## SiO2(101) (α-cristobalite, single SiOH: 4.9 nm⁻²), Mo atom (in CH3Cl3Mo; bonded to C and 3 Cl, and to O of the surface) of the adsorbed product of the step O-MoCl4* + AlMe3 → O-MoMeCl3* + AlMe2Cl (earlier: MoCl5 binds at O-H and loses Cl as HCl), coverage 0.61 × 10¹⁴ cm⁻²
r²SCAN ΔSCF on r²SCAN+rVV10 geometries results
remark: not checked against measurements; the product may have lower forms; about the mean of a spin-split line; functionals disagree widely; less sure for a transition metal in a compound
core-level Mo 3d5/2 binding-energy shift (relative to Mo bonded to 6 C in gaseous hexacarbonylmolybdenum): 3.13 eV
initial-state part of the Mo 3d5/2 shift (relative to Mo bonded to 6 C in gaseous hexacarbonylmolybdenum): 3.63 eV
final-state (screening) part of the Mo 3d5/2 shift (relative to Mo bonded to 6 C in gaseous hexacarbonylmolybdenum): -0.50 eV